Simulation summary

| Compound | System | Theory | Remark | Result |
|---|---|---|---|---|
| atomic N on the stepped Ir(211) surface | 1.4 nitrogen atoms per square nanometre, energetically most favourable site | rev-vdW-DF2 | - | max. host atom displacement 0.17 angstrom; host-lattice strain energy 0.35 eV |
| O incorporated interstitially just under the mixed Ni–Si termination of NiSi(111) | axes b < a < c, the most weakly bound atom of an adsorbed layer of 5.2 O atoms/nm² (4 per cell), with the others left on the surface, most stable site up to 2.15 Å deep | rev-vdW-DF2 | the layer reconstructs the surface, and other reconstructions may be lower | maximum displacement d_max of any host atom in response to all O in the supercell 1.41 angstrom; host-lattice strain energy per cell due to all O atoms 2.38 eV |
| H* on Al/Rh-terminated RhAl(110) | least tightly bound of 8 adsorbed H per cell (10.6 per nm²), on its energetically most favorable site, with the others kept on the surface | rev-vdW-DF2 | - | maximum displacement d_max of any host atom in response to all H in the supercell 0.10 angstrom; host-lattice strain energy per cell due to all H atoms 0.36 eV |
| the transition state for diffusion of C into the Si-terminated NiSi2(111) surface | 2.0 C atoms/nm², between its most stable site on the surface and that up to 2.58 Å deep | rev-vdW-DF2 | - | max. host atom displacement 0.83 angstrom; host-lattice strain energy 1.34 eV |
| transition-state structure for C diffusing into the Pd(111) slab | C areal density 1.7 × 10¹⁴ cm⁻², lowest-energy subsurface site no deeper than 2.15 Å ↔ lowest-energy site at 2.15–4.3 Å depth | rev-vdW-DF2 | - | max. host atom displacement 0.23 angstrom; host-lattice strain energy 0.71 eV |
| boron interstitial in the subsurface region of θ-CuAl₂(001) (Al-terminated) | 1.4 B atoms/nm², lowest-energy site within 2.15 Å below the surface | rev-vdW-DF2 | - | max. host atom displacement 1.04 angstrom; host-lattice strain energy 0.72 eV |
| transition-state structure for N diffusing into the Cu(100) slab | between the most favorable on-surface site and the most favorable site in the first 2.15 Å below the surface, 1.7 N atoms/nm² | rev-vdW-DF2 | - | max. host atom displacement 0.78 angstrom; host-lattice strain energy 0.77 eV |
| the transition state for diffusion of H into the Ru(0001) surface | 1.7 H atoms/nm², between its most stable site up to 2.15 Å deep and that 2.15 to 4.3 Å deep | rev-vdW-DF2 | - | max. host atom displacement 0.11 angstrom; host-lattice strain energy 0.32 eV |
| TS for inward diffusion of H at Al-terminated Al₃Ti(110) | between the most favorable on-surface site and the most favorable site in the first 2.15 Å below the surface, 1.4 H atoms/nm² | rev-vdW-DF2 | - | max. host atom displacement 0.34 angstrom; host-lattice strain energy 0.25 eV |
| H/Rh(100) | 1.7 hydrogen atoms per square nanometre, energetically most favourable site | rev-vdW-DF2 | - | max. host atom displacement 0.03 angstrom; host-lattice strain energy 0.01 eV |
| TS for inward diffusion of C at Si-terminated TaSi₂(101̄2) | between the most favorable on-surface site and the most favorable site in the first 2.15 Å below the surface, 1.0 C atoms/nm² | rev-vdW-DF2 | - | max. host atom displacement 1.03 angstrom; host-lattice strain energy 0.88 eV |
| N incorporated interstitially just under the mixed Al–Sc termination of Al₃Sc(111) | N coverage 4.6 atoms/nm² (4 per cell), most weakly bound atom at its most stable subsurface site within 2.15 Å of the surface, the rest staying adsorbed | rev-vdW-DF2 | - | maximum displacement d_max of any host atom in response to all N in the supercell 0.97 angstrom; host-lattice strain energy per cell due to all N atoms 1.21 eV |